DFT results

We ran r2SCAN on Mg2Ag7Zn2 [Imm2] and found that its ρλ figure of merit along the worst transport axis is 14.8 ×10⁻¹⁶ Ω m².